Calculated properties

ωB97M-V/SMD//B3LYP-D4 with 12 explicit outer waters gives the aqueous speciation reaction [TeO(OH)2(H2O)2] + C4H6O6 = [Te(C4H4O6)(OH)2(H2O)2] + H2O (ligand, in any protonation state: L-tartrate) (remark: not checked against measurements, and ωB97M-V/SMD's mean absolute error on binding constants is 2.5 log units) a common logarithm of the reaction equilibrium constant at 25 °C of 3.6 and a ΔG°_rxn(25 °C) of -20.5 kJ/mol.